Calculated properties

* WTlOBr4 [C2/m, no. 12], (100)-plane biaxial strain: +1.6%, cell clamped out of plane: optB88-vdW calculated band gap 0.00 eV
* In2Al2P3As [R3m, no. 160], with the lattice vectors of In2Ga2P3As: HISS calculated band gap 1.71 eV
* CuAg [P-6m2, no. 187], with the lattice vectors of PdAg: HSE06 calculated band gap 0.00 eV
* SnGe5S2Te4 [Cm, no. 8], uniaxial [100] strain of -2%: HSE06 (remark: doubtful: the cells may differ in a second way, such as a distortion that only some of them made, so their differences needn't come from the stated change) calculated band gap 0.51 eV